Computed values

r2SCAN-D4/SMD//B3LYP-D4 predicts that the aqueous cleavage of the Si-Si bond of Si(OH)-Si at a corner of a ten-atom cage cut from silicon and capped with H, as on a (111) face (a cluster model of silicon) by F⁻ (3 further explicit waters, etchant at 1 mol/L, associative path) (remark: this method missed its lab check; no saddle was found, so a constrained structure stands in for it) has a Gibbs energy of the second transition state relative to the separated reactants (Si-Si breaks, 25 °C) of 58.1 kJ/mol.
LAK on r2SCAN geometries gives a Zn atom (bonded to 5 O at 2.02 to 2.10 Å) in amorphous InGaZnO4 (cooled at 3 K/ps) (defect-free, quenched sample 3) (remark: such values missed their lab check; a learned potential made the glass) a quadrupole coupling C_Q of ⁶⁷Zn of 14.8 MHz.
r2SCAN+rVV10 gives Br2 adsorbate on a clean CoSi2(111) substrate ending in a Si/Co/Si trilayer (coverage 0.91 per nm², reacted: split into 2 × Br (on Co and Si), 1 Br-Br bond opened) a nonlocal dispersion term of the adsorption energy of -0.34 eV.
RPBE-D3//r2SCAN+rVV10 predicts that AlMe3 adsorbed on Si0.5Ge0.5(100), with OH on each dimer's Si and H on its Ge, on alternate sides of the row (coverage 0.82 per nm², reacted: split into AlC2H7O (with OH from the surface, unbound) and CH3 (on Si), 1 Al-C bond opened) (remark: not checked against measurements; one random arrangement of the alloy; counts from the monomer, though the vapour can be largely dimers; other products may be lower) has a reactive adsorption energy from the gas (negative if exothermic) of -1.52 eV.
HSE06 on r2SCAN geometries gives an O atom (bonded to 1 In, 1 Ga and 1 Zn at 1.84 to 2.06 Å) in amorphous In-Ga-Zn-O (In:Ga:Zn = 2:2:1) (defect-free, quenched sample 6) (remark: such values missed their lab check; a learned potential made the glass) a quadrupole coupling C_Q of ¹⁷O of 5.06 MHz.
rev-vdW-DF2 gives the surface reaction Al(CH3CH(CH2)CH3)2(ads) + IrF6(ads) → Al(CH3CH(CH2)CH3)2F(ads) + IrF5(ads) on Al/Ir-terminated IrAl(110) (remark: this method puts whole depositions too far uphill; the surface itself rearranges; a bond is so stretched that an adsorbate may be little more than its pieces) a reaction energy (each species adsorbed separately) of -2.92 eV.
r2SCAN + spin-orbit coupling gives LaPt2Ge2 in P4/nmm (r2SCAN structure) a mean Fermi velocity of 5.26 ×10⁵ m/s.
PBE0-D3(BJ) gives gaseous Zn(SiH3)Cl a dipole moment of 2.15 D, a HOMO energy of -8.33 eV, a computed HOMO-LUMO gap of 7.22 eV, a zero-point energy of 67.2 kJ/mol, a standard entropy at 298 K of 309 J/(mol K) and a harmonic wavenumber of the strongest infrared band of 853 cm-1.